Simulation summary

antiperovskite La3InO (Pm-3m) by phonons alone in r2SCAN, at 300 K -> electronic mean free path ℓ at T = 300 K from r²SCAN, with any spin–orbit coupling correction included 7.5 nm, intrinsic (phonon-limited) resistivity ρ at 300 K 26.64 μΩ cm
rhombohedral Cs3Hg6Tl (No. 166) by DFT-r2SCAN -> formation enthalpy -0.23 eV/atom
hexagonal Ga2Y(10-11) surface (No. 191) by DFT-r2SCAN -> surface energy 1.12 J/m2
tetragonal Cu2MgS4Si(001) surface (No. 121) by DFT-r2SCAN -> surface energy 0.44 J/m2
tetragonal Hf2ScSn (No. 123) by DFT-r2SCAN -> net spin moment 0.00 μB/atom
tetragonal GdSi3Zn (No. 107) by r2SCAN+rVV10 -> formation enthalpy -0.18 eV/atom
orthorhombic CRe2SiY (No. 62) by DFT-PBEsol -> cell volume per atom 15.4 Å³ per atom
monoclinic CsN2P (No. 15) by DFT-r2SCAN -> calculated electronic band gap 3.99 eV